r2SCAN+D4 gives HgP2 (P-3m1, #164) a D_calc of 6.29 g/cm^3.

r2SCAN+rVV10 predicts that TlNbO3 (P4mm, #99) has a D_calc of 7.56 g/cm^3 and an atomisation energy per atom of 5.85 eV atom⁻¹.

r2SCAN+rVV10 gives BaPbBr2F2 (P4mm, #99) a D_calc of 6.43 g/cm^3, an energy relative to the most stable decomposition products of 15 meV per atom and an atomisation energy per atom of 4.34 eV atom⁻¹.

DFT (PBEsol) predicts that NbO2 (Pbcn, #60) has a D_calc of 5.95 g/cm^3 and a D(EF) of 0.49 per eV per atom. In the lab, NbO2 (tetragonal, I41/a) shows a density of 5.9 g/cm³ (theoretical density).

DFT (r2SCAN) gives Zr5Tl3Sn (P6_3/mcm, #193) a D_calc of 9.62 g/cm^3, an energy relative to the most stable decomposition products of 47 meV per atom, an atomisation energy per atom of 4.48 eV atom⁻¹ and a D(EF) of 0.97 per eV per atom.

DFT (r2SCAN) gives Rb2AuTl (I4/mmm, #139) (no spin) a D_calc of 6.29 g/cm^3, an atomisation energy per atom of 1.74 eV atom⁻¹ and a D(EF) of 1.194 per eV per atom.

r2SCAN+rVV10 gives Ba2GeBr6 (P31m, #157) a D_calc of 4.85 g/cm^3, an energy relative to the most stable decomposition products of 19 meV per atom and an atomisation energy per atom of 3.81 eV atom⁻¹.

r2SCAN+rVV10 predicts that BaTiF6 (R-3m, #166) has a D_calc of 4.43 g/cm^3, an energy relative to the most stable decomposition products of -99 meV per atom and an atomisation energy per atom of 5.57 eV atom⁻¹.

DFT (r2SCAN) predicts that LaGeSi (I4_1md, #109) has a D_calc of 5.77 g/cm^3, an energy relative to the most stable decomposition products of 33 meV per atom, an atomisation energy per atom of 4.86 eV atom⁻¹ and a D(EF) of 0.48 per eV per atom.

r2SCAN+rVV10 predicts that LuI2Br (C2/m, #12) has a D_calc of 5.45 g/cm^3, an energy relative to the most stable decomposition products of 9 meV per atom and an atomisation energy per atom of 3.95 eV atom⁻¹.

r2SCAN+rVV10 predicts that NaPdPCl6 (P-1, #2) has a D_calc of 2.52 g/cm^3, an energy relative to the most stable decomposition products of 6 meV per atom and an atomisation energy per atom of 3.00 eV atom⁻¹.

DFT (r2SCAN) predicts that Cs2Te2O5 (Imm2, #44) has a D_calc of 4.94 g/cm^3, an energy relative to the most stable decomposition products of 26 meV per atom and an atomisation energy per atom of 3.67 eV atom⁻¹.

rev-vdW-DF2 predicts that Pb2C (P42/mnm) has a D_calc of 10.04 g/cm^3 and a D(EF) of 0.564 per eV per atom.

r2SCAN+rVV10 gives AlO(OH) (Cmc2_1, #36) a D_calc of 3.15 g/cm^3, an energy relative to the most stable decomposition products of 14 meV per atom and an atomisation energy per atom of 5.48 eV atom⁻¹. In the lab, AlO(OH) (phase not stated) shows a density of 3.01 g/cm³.

r2SCAN+rVV10 gives HgReO4 (R-3, #148) a D_calc of 6.68 g/cm^3 and an atomisation energy per atom of 4.71 eV atom⁻¹. Experimentally, HgReO4 (phase not stated) has a density of 7.23 g/cm³.

DFT (r2SCAN) gives Rb2TiF6 (P6_3mc, #186) a D_calc of 3.69 g/cm^3, an energy relative to the most stable decomposition products of 8 meV per atom and an atomisation energy per atom of 4.80 eV atom⁻¹. In the lab, Rb2TiF6 (P-3m1) shows a density of 3.6 g/cm³.

DFT (PBEsol) gives CsAu3 (P63/mmc) a D_calc of 10.25 g/cm^3 and a D(EF) of 0.34 per eV per atom.

DFT (r2SCAN) predicts that CuZnSe2 (I-42d, #122) has a D_calc of 5.56 g/cm^3, an energy relative to the most stable decomposition products of 49 meV per atom, an atomisation energy per atom of 3.08 eV atom⁻¹ and a D(EF) of 0.74 per eV per atom.

DFT (r2SCAN) predicts that NaGa2Al2 (I4/mmm) has a D_calc of 3.70 g/cm^3, an energy relative to the most stable decomposition products of -48 meV per atom, an atomisation energy per atom of 2.96 eV atom⁻¹ and a D(EF) of 0.18 per eV per atom.

r2SCAN+rVV10 predicts that KCaAs (P4/nmm) has a D_calc of 2.60 g/cm^3, an energy relative to the most stable decomposition products of -60 meV per atom and an atomisation energy per atom of 3.10 eV atom⁻¹.

r2SCAN+rVV10 gives LiAlF4 (I-4, #82) a D_calc of 1.44 g/cm^3, an energy relative to the most stable decomposition products of 168 meV per atom and an atomisation energy per atom of 5.00 eV atom⁻¹.

DFT (r2SCAN) predicts that Ti2PtAl (Pmmn, #59) has a D_calc of 8.37 g/cm^3, an energy relative to the most stable decomposition products of 30 meV per atom and an atomisation energy per atom of 5.43 eV atom⁻¹.

r2SCAN+D4 predicts that TiBr2F2 (I4/mmm, #139) has a D_calc of 3.56 g/cm^3 and an energy relative to the most stable decomposition products of 24 meV per atom.

DFT (r2SCAN) predicts that fluorite-type PtSn2 (Fm-3m) has a D_calc of 10.56 g/cm^3, an energy relative to the most stable decomposition products of -12 meV per atom, an atomisation energy per atom of 4.51 eV atom⁻¹ and a D(EF) of 0.30 per eV per atom.

DFT (r2SCAN) predicts that AcB2C2 (P4/mbm, #127) has a D_calc of 7.26 g/cm^3, an energy relative to the most stable decomposition products of -48 meV per atom, an atomisation energy per atom of 6.65 eV atom⁻¹ and a D(EF) of 0.15 per eV per atom.

r2SCAN+rVV10 predicts that Hg2SnCl6 (R-3, #148) has a D_calc of 5.09 g/cm^3, an energy relative to the most stable decomposition products of 18 meV per atom and an atomisation energy per atom of 2.39 eV atom⁻¹.

DFT (r2SCAN) gives LuNiGe2Si (Cmmm, #65) a D_calc of 8.07 g/cm^3, an energy relative to the most stable decomposition products of 35 meV per atom, an atomisation energy per atom of 4.85 eV atom⁻¹ and a D(EF) of 0.24 per eV per atom.

DFT (r2SCAN) predicts that OsPS (P2_1/c, #14) has a D_calc of 9.23 g/cm^3 and an atomisation energy per atom of 5.39 eV atom⁻¹. When it is measured, the density is 9.24 g/cm³ (arsenopyrite type, 298 K, X-ray density).

DFT (r2SCAN) gives α-ZnCl2 (no spin) a D_calc of 2.92 g/cm^3 and an atomisation energy per atom of 2.74 eV atom⁻¹. Measurements on ZnCl2 (phase not stated) find a cohesive energy of 2.73 eV per atom (heats of formation). Measurements on ZnCl2 (α, I-42d) find a density of 2.91 g/cm³.

DFT (r2SCAN) gives ZrCu2Zn (Fm-3m, #225) a D_calc of 8.06 g/cm^3, an energy relative to the most stable decomposition products of -8 meV per atom, an atomisation energy per atom of 3.98 eV atom⁻¹ and a D(EF) of 0.31 per eV per atom.

DFT (r2SCAN) gives Pb2ZnTe3 (R3m) a D_calc of 7.12 g/cm^3, an energy relative to the most stable decomposition products of 37 meV per atom and an atomisation energy per atom of 2.81 eV atom⁻¹.

DFT (r2SCAN) gives CsLiCaS2 (I-4m2, #119) a D_calc of 2.76 g/cm^3 and an energy relative to the most stable decomposition products of 99 meV per atom.